First-principles data

According to LAK ΔSCF on r²SCAN geometries, a Ga atom (with a share of the trapped electrons; neighbours O at 1.85, 1.88 and 1.89 Å; nearest metal Zn at 2.48 Å; 1.71 Å from the defect) at an O vacancy (charge 0; the missing O was bonded to 1 Ga and 2 Zn; nearest metals Zn at 1.6 Å, Ga at 1.7 Å, Zn at 1.8 Å, Zn at 2.7 Å and Zn at 3.3 Å) in non-crystalline InGaZnO₄ (remark: not checked against measurements; a learned potential made the glass) has a Ga 2p binding energy relative to the average for gallium in the defect-free film of -0.43 eV.